| Formula | Symmetry | Functional | Remark | Energy of mixing from BaGaBi and BaInBi in the P3m1 structure [meV/atom] |
|---|---|---|---|---|
| Bi4GaIn3Ba4 | P3m1 | hybrid DFT (HSE06) | doubtful: it includes the strain energy of another functional's geometry | 3.305 |